First-principles data

amorphous SiO2 with 4.1 OH/nm², tricarbonyl(trimethylenemethane)ruthenium adsorbed on a full inhibitor layer of 1,2,4-triazole (bound by triazole + OH* → C2H2N3* + H2O; 3.4 per nm²), 1.45 nm² supercell by r²SCAN+rVV10 (remark: not checked against measurements; one patch of a glass that a learned potential made; the slab has a lower form) → molecular ΔE_ads (negative for binding) -0.60 eV
amorphous InGaZnO4 of low density (4.75 g/cm³), O atom (bonded to 2 In and 1 Zn at 2.03 to 2.13 Å), defect-free, quenched sample 5 by r2SCAN (remark: such values missed their lab check; a learned potential made the glass) → ¹⁷O quadrupolar coupling constant C_Q 4.00 MHz, ηQ 0.55
Si(111) with one H on each top Si atom, etch step (*Si)2SiF2 + F(g) → (*Si)SiF3 + *Si• (F• breaking the Si-Si back bond; once the site has reacted with 1 HF), 1.15 nm² surface cell by r²SCAN+rVV10 (remark: the path was followed in a higher electronic state) → reaction ZPE change, ΔZPE_rxn (product minus separated reactants) 0.06 eV
cubic ordered Si0.5Ge0.5 (space group F-43m), recoil event initiated on the germanium sublattice, primary knock-on atom with 4 bonds to Si, directed along [0.17 -1 0.01], 48° from head-on with a bonded neighbor, aimed 1.6 Å wide of the Si atom 4.3 Å ahead, 144-atom system at 0 K by r²SCAN molecular dynamics (remark: not checked against measurements) → TDE for any surviving defect 18.0 eV, Ed (Frenkel defect, not necessarily of the primary knock-on atom) 18.0 eV
monoclinic HfO2 (space group P21/c), Mg on Hf's site next to N on O's site, in its lowest form at each charge by DD-r²SCAN (remark: not checked against measurements) → lowest principal elastic dipole moment at charge +1 and EF = Ev (positive sign: defect expands the lattice) -3.4 eV, middle eigenvalue of the elastic dipole tensor, charge state +1, EF at the valence band maximum (positive for lattice expansion) 4.7 eV, largest eigenvalue of the defect force-dipole tensor at charge +1, with the Fermi level at the valence band edge (positive when the defect expands the lattice) 9.7 eV
orthorhombic rhodium silicide (space group Pnma), one B atom captured by the Si monovacancy, B coordinated by 6 Rh and 2 Si, vacancy formation energy included, B from B2H6 releasing H2, removed Si referenced to elemental Si by PBEsol on rescaled r²SCAN geometries (remark: not checked against measurements) → solution energy without ZPE correction 2.10 eV, heat of solution with the ZPE correction calculated in r2SCAN 1.72 eV
the gas-phase ligand exchange ZnCl2 + Al(C2H5)3 → Zn(C2H5)Cl + Al(C2H5)2Cl by collision theory for hard spheres 5 Å across (remark: not checked against measurements; no saddle was found, and the real rate may be far lower) → upper bound on log10(k∞/cm³ molecule⁻¹ s⁻¹) at 100 °C -9.6, upper bound on log10(k∞/cm³ molecule⁻¹ s⁻¹) at 200 °C -9.5, upper bound on log10(k∞/cm³ molecule⁻¹ s⁻¹) at 300 °C -9.5, upper bound on log10(k∞/cm³ molecule⁻¹ s⁻¹) at 400 °C -9.4
alpha-alumina (space group R-3c), C–C defect pair (C_O–C_Al), in the q = -1 charge state by r2SCAN (remark: such values missed their lab check, which had only other elements) → initial-state shift in Al 2p core-electron binding energy (ΔCEBE) from its perfect-crystal value, for a single atom 2.3 Å from the defect center -0.95 eV, initial-state shift in Al 2p core-electron binding energy (ΔCEBE) from its perfect-crystal value, for a single atom 2.4 Å from the defect center -0.87 eV, initial-state shift in Al 2p core-electron binding energy (ΔCEBE) from its perfect-crystal value, for a single atom 2.5 Å from the defect center -0.56 eV, initial-state shift in Al 2p core-electron binding energy (ΔCEBE) from its perfect-crystal value, for a single atom 3.4 Å from the defect center -1.17 eV
H2 adsorbed on Ru(0001) precovered with 2.9 tmm per nm², 1.02 nm² cell, tmm: trimethylenemethane by optB88-vdW//rev-vdW-DF2 (remark: a rough estimate, and no saddle) → molecular penetration barrier of the covering layer, gas-phase reference 0.14 eV
S-substitutional Fe in freestanding ML 2H-MoS2 by rev-vdW-DF2 (remark: not checked against measurements) → E_f(q = 0) relative to bcc Fe and α-S 4.27 eV
gaseous HfOI⁻, singlet, anion of: iodooxohafnium by ωB97X-D3(BJ) → internuclear separation R(Hf–O) 1.763 Å, internuclear separation R(Hf–I) 2.800 Å, iodine–hafnium–oxygen angle 118 °